With rev-vdW-DF2, we obtain for solid Mg(C2H12B2N)2(thf) (C2H12B2N has SMILES [BH3-][N+]([BH3-])(C)C) (molecular crystal, space group Cc, 2 formula units per primitive cell) (remark: this method missed its lab check on differences between like compounds; probably too high, as the crystal has no thermal expansion or disorder) a subl. entropy (298 K, 1 bar) of 228 J/(mol K). With rev-vdW-DF2, we obtain for crystalline Os3(CO)9Se2 (molecular crystal, space group P-1, Z = 2 in the primitive cell) (remark: this method missed its lab check on differences between like compounds; probably too high, as the crystal has no thermal expansion or disorder) a subl. entropy (298 K, 1 bar) of 258 J/(mol K).